| Formula | Space group | System | Theory | Remark | Result |
|---|---|---|---|---|---|
| ZrCu4Zn | F-43m | neutral Zn vacancy, 24-atom cell | r2SCAN-L | - | average DOS within approximately ±0.4 eV of the Fermi level 0.483 states/eV per atom |
| PrAl2Si2 | P-3m1 | - | PBEsol+SOC | - | average DOS within approximately ±0.2 eV of the Fermi level 1.452 states/eV per atom; maximum site-projected spin moment 1.965 μ_B; maximum magnitude of the site-projected orbital moment 1.419 μ_B |
| CsRbK₂Cl₄ (cesium rubidium potassium chloride) | P2/m | neutral Cl-site vacancy (V_Cl) (next to 1 Cs, 3 K and 2 Rb), 32-site supercell, all Δμ = 0 relative to the elemental phases | r2SCAN+D3(BJ)-ATM | - | formation enthalpy 4.9 eV |
| ScAl2B6 | P6/mmm | neutral Al-on-B antisite, 54-atom cell | HSE06 | - | average DOS within approximately ±0.4 eV of the Fermi level 0.137 states/eV per atom |
| Ba₅Se₃STe | Cm | - | HSE06 | - | mean bond length at the Se site for 6-fold coordination 3.332 Å; mean bond length at the S site for 6-fold coordination 3.279 Å |
| YAgS₂ (yttrium silver sulfide) | P4̄2₁m | - | r²SCAN | - | bulk modulus B0 71 GPa |
| intermetallic Sr₂Cu₂Zn | Immm | - | r²SCAN | - | average volume per atom 25 Å3/atom |
| ZrNiCuSi₂ (zirconium nickel copper silicide) | I4̄m2 | (100) face, 3.7 Å slab | r2SCAN+rVV10 | - | surface energy per unit area 2.4 J/m^2 |
| intermetallic Zr₂NiAu₃Al₂ | P3m1 | neutral Al on the Ni site (Al_Ni), 32-site supercell, all Δμ = 0 relative to the elemental phases | LDA | doubtful: it includes the strain energy of another functional's geometry | formation enthalpy 0.6 eV |
| cubic Al₃Ti(111) | - | 4.6 Å slab | PBEsol | - | average DOS within approximately ±0.2 eV of the Fermi level 0.941 states/eV per atom |
| AgCuGa4 | P4/mmm | Pb substituting for Ag, 1 in 4 | LDA | - | average DOS within approximately ±0.4 eV of the Fermi level 0.297 states/eV per atom |
| Mg₂GaGe (magnesium gallium germanide) | P2₁/m | (010) face, 4.0 Å slab | r²SCAN | - | surface energy per unit area 0.7 J/m^2 |